DFT results

| Compound | Space group | Case | Functional | Remark | Result | lab value |
|---|---|---|---|---|---|---|
| sinoite (Si$_{2}$ON$_{2}$) | - | - | DFT-HSE06 | - | aa component of the lattice thermal conductivity tensor at room temperature (phonon Boltzmann equation, DFT-HSE06) 76.67 W/m·K; lattice thermal conductivity κ$_{b}$ at room temperature from HSE06 BTE calculations 98.58 W/m·K; HSE06 κ$_{ph}$(300 K) along the crystallographic c axis from the Peierls–Boltzmann equation 99.00 W/m·K; thermal-conductivity-weighted median phonon mean free path at room temperature from HSE06 BTE calculations 229.5 nm; directionally averaged lattice thermal conductivity κ$_{L}$ of the isotopically pure crystal at room temperature from the HSE06 phonon BTE 92.89 W/m·K; four-phonon scattering fraction for heat-carrying phonons at room temperature (BTE, HSE06) 5.4 % | - |
| PbSb2O6-type CaSb$_{2}$O$_{6}$(0001) surface | - | - | DFT-r2SCAN | - | surface energy per unit area 0.9 J/m2 | - |
| Fe2WO6 | Pbcn | - | r2SCAN+U, with HSE06's ε∞ | - | highest zone-centre phonon wavenumber with the longitudinal-optical (LO) correction 848 cm-1; greatest of the three principal refractive indices 2.52 | - |
| NdCo4B | P6/mmm | - | DFT-r2SCAN | - | formation enthalpy -0.1 eV per atom | - |
| tetragonal CuBeGaSe$_{3}$(105) surface | I$\bar{4}$2d, No. 122 | - | DFT-r2SCAN | - | surface energy per unit area 0.5 J/m2 | - |
| monoclinic Ti$_{2}$VO$_{5}$ | C2/c, No. 15 | - | DFT-HSE06 | - | calculated E$_{g}$^dir 1.39 eV; theoretical density 4.44 g/cm3; E$_{compound}$ − E$_{competing}$ phases 18 meV atom⁻¹ | - |
| AgInSeS | I212121 | - | r2SCAN+rVV10 | - | theoretical density 5.37 g/cm3; E$_{compound}$ − E$_{competing}$ phases 5 meV atom⁻¹; cohesive energy 3.42 eV per atom | - |
| Zr3MnOs2 | P-3m1 | - | Meep, on r2SCAN | - | photomask dense-line image contrast 91.2 %; mask ΔBF between two pitches 9.8 nm | - |
| monoclinic Pt$_{5}$Ge(110) surface | C2/m, No. 12 | - | DFT-r2SCAN | - | surface energy per unit area 1.5 J/m2 | - |
| kesterite-type ZnAg2GeS4 | - | temperature: 300, mass of: Ag, mass: 24.3 | Boltzmann equation in r2SCAN, with Ag's mass set to 24.3 | - | relative coherence contribution to the lattice thermal conductivity at room temperature (BTE, r2SCAN, one element's mass changed) 13.61 %; four-phonon scattering fraction for heat-carrying modes at room temperature from the Boltzmann transport equation with r2SCAN and an altered atomic mass for one element 27.1 %; phonon mean free path at 50% cumulative lattice thermal conductivity at room temperature (BTE, r2SCAN, one element's mass changed) 12.9 nm; lattice thermal conductivity along the a axis at room temperature from the Boltzmann transport equation in r2SCAN with the atomic mass of one element changed 1.60 W/m·K; b-direction κ$_{ph}$ at room temperature from the Peierls–Boltzmann equation at the r²SCAN level, with one element assigned a different atomic mass 1.60 W/m·K; κ$_{ph}$ ∥ c (300 K, phonon BTE, DFT-r2SCAN, modified mass for one element) 1.52 W/m·K | - |
| monoclinic CaMgF$_{4}$ | C2/c, No. 15 | - | DFT-r2SCAN | - | compression modulus 85 GPa | - |
| cubic Mn$_{2}$Fe$_{21}$B$_{6}$ | Fm$\bar{3}$m, No. 225 | - | G0W0@PBEsol | - | τ$_{e}$ at 2 eV (G₀W₀, PBEsol starting point) 2.7 fs; electron inelastic mean free path at 2 eV (G0W0 on top of PBEsol) 0.5 nm; electron inelastic mean free path at 5 eV (G0W0 on top of PBEsol) 0.4 nm; G0W0/PBEsol hot-hole lifetime at 2 eV 3.1 fs; hole λ$_{inel}$ (2 eV, G₀W₀ on PBEsol) 0.2 nm; ratio of majority-spin to minority-spin electron inelastic mean free paths at 2 eV (G0W0 on PBEsol) 3.9 | - |
| monoclinic Cu$_{2}$CdSiTe$_{2}$Se$_{2}$ | C2, No. 5 | temperature: 300, bands: hse06, carriers: holes, doping: 19 | AMSET without the carriers' screening of phonons (r2SCAN's bands fitted to HSE06's, with spin-orbit coupling) | - | hole mobility at room temperature (AMSET) 167 cm² V⁻¹ s⁻¹; hole drift mobility along the second-best axis at room temperature from AMSET 132 cm² V⁻¹ s⁻¹; polar optical phonon (POP) fraction of intrinsic hole scattering at room temperature 97 %; Fröhlich scattering rate for holes in the pristine material at room temperature 26.7 per ps; AMSET carrier mobility at a p-type doping level of 10¹⁹ cm⁻³ and T = 300 K 86 cm² V⁻¹ s⁻¹; electrical conductivity σ computed with AMSET for 10¹⁹ cm⁻³ hole doping at room temperature 138 S/cm | - |
| tetragonal ScZr$_{2}$N$_{3}$ | I4/mmm, No. 139 | - | linear response in r2SCAN | - | electron-phonon coupling constant λ (r2SCAN) 0.55 | - |
| beta-GaS | P6$_{3}$/mmc, No. 194 | - | r2SCAN+rVV10 | - | rigidity modulus 22 GPa; Young's modulus of elasticity 55 GPa | - |
| tetragonal Ta$_{4}$GaSi | I422, No. 97 | - | DFT-r2SCAN | - | theoretical density 13.88 g/cm3; E$_{compound}$ − E$_{competing}$ phases 25 meV atom⁻¹; cohesive energy 7.01 eV per atom; electronic DOS g(E$_{F}$) 0.48 per eV per atom | - |
| rhombohedral MgHfO$_{3}$ | R$\bar{3}$, No. 148 | wavelength: 213, thickness: 1200, diameter: 40, bias: 3, gap: HSE06, bands: semilocal, hole mobility: 2 | AMSET (on r2SCAN's bands) | with an input set by hand | photodiode electron mobility μ$_{n}$ 9.3 cm² V⁻¹ s⁻¹ | - |
| trigonal Li$_{3}$LaAs$_{2}$ | P$\bar{3}$m1, No. 164 | - | r2SCAN+rVV10 | - | theoretical density 4.49 g/cm3; E$_{compound}$ − E$_{competing}$ phases -22 meV atom⁻¹; cohesive energy 3.71 eV per atom | - |
| rhombohedral Zn$_{2}$In$_{2}$O$_{5}$(01$\bar{1}$8) surface | R3m, No. 160 | - | DFT-r2SCAN | may be polar | surface energy per unit area 1.0 J/m2 | - |
| monoclinic La$_{3}$In$_{5}$O$_{12}$ | Pm, No. 6 | - | r2SCANh | - | volume per atom 14 A^3/atom | - |
| MgCdGe2P4 | I-4 | - | Boltzmann equation in the hybrid HSE06 | - | fractional contribution of the wave-like channel to κ$_{ph}$ at room temperature (BTE, HSE06 force constants) 0.50 %; lattice thermal conductivity anisotropy ratio κ$_{max}$/κ$_{min}$ at room temperature (BTE, HSE06) 1.05; lattice thermal conductivity along the least conductive direction at room temperature (BTE, HSE06) 14.11 W/m·K; HSE06-BTE average phonon linewidth normalized by frequency at room temperature 0.71 %; average lattice thermal conductivity at room temperature from the Boltzmann transport equation (HSE06) 14.56 W/m·K; average lattice thermal conductivity at room temperature for a grain size of 20 nm (HSE06) 2.56 W/m·K | - |
| orthorhombic Pb$_{2}$In$_{3}$Br$_{7}$ | Cmc2$_{1}$, No. 36 | - | DFT-r2SCAN | - | magnetization M 0.0 μB per atom | - |
| zinc-blende BP | F-43m | - | r2SCAN+rVV10 | - | theoretical density 2.99 g/cm3; E$_{compound}$ − E$_{competing}$ phases -303 meV atom⁻¹; cohesive energy 5.41 eV per atom | density = 2.9 g/cm³ (cubic, 298 K), cohesive energy = 984 kJ/mol (heats of formation) |
| tetragonal Ca$_{4}$MnS$_{5}$ | I$\bar{4}$, No. 82 | - | HSE06, on the structure from r2SCAN+rVV10 | - | electronic dielectric constant 3.58 | - |